Computed values

SiH4* on bixbyite Y2O3(111) fluorinated with 3.1 bridging F per nm², molecularly adsorbed at 0.52 per nm²; r2SCAN+rVV10; shortest H(adsorbate)-Y(surface) bond length: 2.35 Å; shortest Si(adsorbate)-O(surface) bond length: 1.80 Å; largest Δr(Si–H) upon adsorption: 0.064 Å